Crystal & Space group & Case & Functional & Remark & Result \\
\hline
m-hafnium oxide & - & hydrogen interstitial paired with a vacancy on the oxygen sublattice, charge +1, at a 3-fold site of O, C1 symmetry, atom: the defect's H, with 3 Hf and 2 O as neighbours & r²SCAN & the H fills the vacancy & Einstein wavenumber ν̃_E in the stiffest direction with the remaining atoms held fixed 1336 cm^-1; single-atom vibrational frequency along the axis of intermediate stiffness with all other atoms frozen 1095 cm^-1; Einstein wavenumber along the softest principal axis (all other atoms fixed) 753 cm^-1 \\
monoclinic gallium oxide & - & hydrogen interstitial paired with a lithium atom occupying a gallium lattice site, charge -1, at a 4-fold site of Ga, Cs symmetry, atom: the defect's H, with 1 O as neighbours & r²SCAN & - & Einstein wavenumber ν̃_E in the stiffest direction with the remaining atoms held fixed 3560 cm^-1; single-atom vibrational frequency along the axis of intermediate stiffness with all other atoms frozen 789 cm^-1; Einstein wavenumber along the softest principal axis (all other atoms fixed) 690 cm^-1 \\
HZO & Pc & nitrogen atom occupying an oxygen lattice site paired with a carbon atom occupying an oxygen lattice site, polar orthorhombic phase, Hf and Zr in alternate (001) planes, charge +1, at a 4-fold site of O, C1 symmetry, atom: the defect's N, with 1 C, 2 Zr, 2 Hf and 1 O as neighbours & r²SCAN & - & Einstein wavenumber ν̃_E in the stiffest direction with the remaining atoms held fixed 971 cm^-1; single-atom vibrational frequency along the axis of intermediate stiffness with all other atoms frozen 602 cm^-1; Einstein wavenumber along the softest principal axis (all other atoms fixed) 351 cm^-1 \\
corundum (alumina) & - & native oxygen interstitial paired with a hydrogen interstitial, charge +1, C1 symmetry, atom: the defect's O, with 1 H, 1 O and 2 Al as neighbours & r²SCAN & - & Einstein wavenumber ν̃_E in the stiffest direction with the remaining atoms held fixed 759 cm^-1; single-atom vibrational frequency along the axis of intermediate stiffness with all other atoms frozen 556 cm^-1; Einstein wavenumber along the softest principal axis (all other atoms fixed) 482 cm^-1 \\
low quartz (silica) & - & native oxygen interstitial paired with a sulfur atom occupying an oxygen lattice site, charge 0, C1 symmetry, atom: the defect's O, with 1 Si and 1 S as neighbours & r²SCAN & - & Einstein wavenumber ν̃_E in the stiffest direction with the remaining atoms held fixed 824 cm^-1; single-atom vibrational frequency along the axis of intermediate stiffness with all other atoms frozen 579 cm^-1; Einstein wavenumber along the softest principal axis (all other atoms fixed) 267 cm^-1 \\
diamond cubic silicon & Fd$\bar{3}$m & magnesium at a substitutional site, charge -1, C3v but nearly Td symmetry, atom: the defect's Mg, with 4 Si as neighbours & r²SCAN & a nearby empty level may soften the modes too much & Einstein wavenumber ν̃_E in the stiffest direction with the remaining atoms held fixed 309 cm^-1; single-atom vibrational frequency along the axis of intermediate stiffness with all other atoms frozen 286 cm^-1; Einstein wavenumber along the softest principal axis (all other atoms fixed) 248 cm^-1; Einstein wavenumber ν̃_E in the stiffest direction with the remaining atoms held fixed (supercell of 64 sites, one k-point) 308 cm^-1 \\
beta-silicon nitride & - & carbon interstitial, charge -1, Cs symmetry, atom: the defect's C, with 1 N and 3 Si as neighbours & PBEsol at r2SCAN's lattice & - & Einstein wavenumber ν̃_E in the stiffest direction with the remaining atoms held fixed 884 cm^-1 \\
wurtzite AlN & P63mc & Ge on Al's site next to O on N's site, charge -2, Cs symmetry, atom: the defect's O, with 3 Al as neighbours & PBEsol at r2SCAN's lattice & - & Einstein wavenumber ν̃_E in the stiffest direction with the remaining atoms held fixed (supercell of 72 sites, one k-point) 612 cm^-1 \\
cubic indium oxide & - & hydrogen interstitial, charge +1, C1 symmetry, atom: the defect's H, with 1 O as neighbours & r²SCAN & - & Einstein wavenumber ν̃_E in the stiffest direction with the remaining atoms held fixed 3194 cm^-1; single-atom vibrational frequency along the axis of intermediate stiffness with all other atoms frozen 1022 cm^-1; Einstein wavenumber along the softest principal axis (all other atoms fixed) 857 cm^-1 \\
2H-molybdenum disulfide & - & hydrogen interstitial paired with a hydrogen interstitial, 2H polytype, at the measured lattice, charge 0, Ci symmetry, atom: the other of the defect's two H, with 1 H as neighbours & r²SCAN & - & Einstein wavenumber ν̃_E in the stiffest direction with the remaining atoms held fixed 2933 cm^-1; single-atom vibrational frequency along the axis of intermediate stiffness with all other atoms frozen 583 cm^-1; Einstein wavenumber along the softest principal axis (all other atoms fixed) 443 cm^-1 \\
IGZO & P2/m & nitrogen atom occupying an oxygen lattice site, Ga and Zn ordered in rows, charge +4, C1 symmetry, atom: the defect's N, with 2 O and 1 In as neighbours & r²SCAN & further local modes may be missing & Einstein wavenumber ν̃_E in the stiffest direction with the remaining atoms held fixed 910 cm^-1; single-atom vibrational frequency along the axis of intermediate stiffness with all other atoms frozen 741 cm^-1; Einstein wavenumber along the softest principal axis (all other atoms fixed) 345 cm^-1 \\
4H-SiC & P63mc & B on C's site next to interstitial O, 4H polytype, charge -1, Cs symmetry, atom: the defect's O, with 1 B and 2 Si as neighbours & r²SCAN & - & Einstein wavenumber ν̃_E in the stiffest direction with the remaining atoms held fixed 1068 cm^-1; single-atom vibrational frequency along the axis of intermediate stiffness with all other atoms frozen 529 cm^-1; Einstein wavenumber along the softest principal axis (all other atoms fixed) 210 cm^-1 \\
2H-WS2 & P63/mmc & C on S's site next to interstitial H, 2H polytype, at the measured lattice, charge -1, C3v symmetry, atom: the defect's C, with 1 H and 3 W as neighbours & r²SCAN & - & Einstein wavenumber ν̃_E in the stiffest direction with the remaining atoms held fixed 1070 cm^-1; single-atom vibrational frequency along the axis of intermediate stiffness with all other atoms frozen 608 cm^-1; Einstein wavenumber along the softest principal axis (all other atoms fixed) 605 cm^-1 \\
zircon-type hafnium silicate & - & fluorine atom occupying an oxygen lattice site, charge +1, Cs symmetry, atom: the defect's F, with 1 Si and 2 Hf as neighbours & r²SCAN & - & Einstein wavenumber ν̃_E in the stiffest direction with the remaining atoms held fixed 593 cm^-1; single-atom vibrational frequency along the axis of intermediate stiffness with all other atoms frozen 302 cm^-1; Einstein wavenumber along the softest principal axis (all other atoms fixed) 225 cm^-1 \\
sinoite (disilicon dinitride oxide) & - & fluorine atom occupying an oxygen lattice site, charge +1, Cs symmetry, atom: the defect's F, with 2 Si as neighbours & PBEsol at r2SCAN's lattice & - & Einstein wavenumber ν̃_E in the stiffest direction with the remaining atoms held fixed 459 cm^-1 \\
wurtzite gallium nitride & P6$_{3}$mc & vacancy on the gallium sublattice paired with a fluorine atom occupying a nitrogen lattice site, charge -1, Cs symmetry, atom: the defect's F, with 3 Ga as neighbours & HSE06 at r2SCAN's lattice & - & Einstein wavenumber ν̃_E in the stiffest direction with the remaining atoms held fixed (supercell of 72 sites, one k-point) 298 cm^-1 \\